Calculated properties

Cu2Hg3Ga2S2Cl6 [P-1], gap: own, wavelength: 1064, thickness: 500 | r2SCAN | calculated absorption onset relative to the band gap 0.01 eV | calculated Kane energy at the minimum direct band gap 2.57 eV | n(1064 nm) 2.20 | birefringence Δn at 1064 nm 0.730
ScZrC2 [R-3m], spin-orbit: if heavy | linear response in r²SCAN | λe-ph 0.45
Na2Sn2Br3Cl3(2-1-16) surface [R3] | r²SCAN+rVV10 | surface formation energy 0.2 J/m²
La2Be2GeO7 [P-421m], temperature: 300 | Boltzmann equation in r²SCAN | Tr(κL)/3 at 300 K from DFT (r2SCAN) and the Boltzmann transport equation 7.01 W/m·K | κ_lat along the lowest-conductivity axis (T = 300 K, r²SCAN) 6.90 W/m·K | r2SCAN Boltzmann-transport lattice thermal conductivity anisotropy (highest/lowest direction) at 300 K 1.06 | r2SCAN Boltzmann-equation mean phonon linewidth relative to frequency at 300 K 1.97 % | coherence fraction κC/(κP + κC) at 300 K from r2SCAN BTE calculations 5.67 %
Zn2Sn3O8 [C2/m] | r2SCAN | volumetric mass density 6.36 g/cm3 | E_compound − E_competing phases 84 meV per atom | E_coh per atom 4.44 eV atom⁻¹
LaInSb2 [P21/m] | r²SCAN+rVV10 | magnetic moment 0.0 μB per atom
Hg3S2O7 [C2/c], NSP calculation | rev-vdW-DF2 | mean atomic volume 17 Å³ per atom
MgCdSe4 [R-3], temperature: 600, bands: hse06, carriers: holes, doping: 19 | perturbation theory (r²SCAN) | clamped-ion permittivity ε∞ used for AMSET transport calculations 7.6
Zn3BeS4 [R3m] | r2SCAN | formation energy per atom -1.0 eV atom⁻¹
Ni2Ir2Pt [C2/m] | r2SCAN | largest site-resolved magnetic moment 0.58 μB | saturation magnetic polarisation Js 0.00 T | abs((N_↑ − N_↓)/(N_↑ + N_↓)) at EF 0.00 % | energy advantage of parallel spin alignment over the best alternative arrangement -6 meV per magnetic atom
Cs5Ga2 [P4/mmm] | r2SCAN | formation energy per atom -0.1 eV atom⁻¹
Tl2NiMnO6 [P21/c], double counting: following, bands: r2scan, kelvin: 600, wavelength: 633 | r²SCAN+DMFT at 600 K with no U on the anions | R(633 nm) from DMFT 31 % | α(633 nm) from DMFT 14.6 per μm | photon energy at which an insulator's DMFT absorption coefficient reaches 5 μm⁻¹ 1.4 eV | solar-weighted absorptance of the 200-nm-thick insulator film from dynamical mean-field theory 72 %
ZnGaGeN3 [Cc] | HSE06 | formation energy per atom -0.3 eV atom⁻¹
AgScTe2 [P3m1], temperature: 900, bands: hse06, carriers: electrons, doping: 19 | AMSET without the carriers' screening of phonons (r²SCAN's bands fitted to HSE06's, with spin-orbit coupling) | μe (AMSET, 900 K) 7 cm² V⁻¹ s⁻¹ | AMSET electron mobility along the second-best axis at 900 K 9 cm² V⁻¹ s⁻¹ | ratio of POP to total scattering rate for electrons in the pristine crystal at T = 900 K 92 % | intrinsic electron–polar-phonon scattering rate at 900 K 254.8 per ps | AMSET carrier mobility at an n-type doping level of 10¹⁹ cm⁻³ and T = 900 K 7 cm² V⁻¹ s⁻¹ | electrical conductivity σ calculated with AMSET for 10¹⁹ cm⁻³ electron doping at 900 K 11 S/cm
RbScTiV2O8 [Cm] | r²SCAN+U | bulk elastic modulus 146 GPa
FeGeO3F [Amm2], temperature: 300, grain: 20 | Boltzmann equation in PET-OMat, on a structure that the potential relaxed and DFT didn't | coherence fraction κC/κL at 300 K (MLIP, BTE) 1.25 % | relative weight of the four-phonon channel in the scattering of phonons that carry heat, from MLIP-based Boltzmann transport at 300 K 4.9 % | cutoff MFP giving half of the total lattice thermal conductivity at 300 K by the BTE with a machine-learned force field 30.5 nm | phonon thermal conductivity along a at 300 K from the BTE with MLIP force constants 31.87 W/m·K | MLIP-based phonon thermal conductivity in the b direction at 300 K from Boltzmann transport theory 14.01 W/m·K | lattice thermal conductivity along the c axis at 300 K (BTE, MLIP) 6.91 W/m·K